CsMnBi [P4/nmm] / r²SCAN+rVV10 / calculated energy band gap: 1.0 eV
ScGaO₃ [P6₃/mmc, No. 194] / HSE06 / calculated energy band gap: 4.7 eV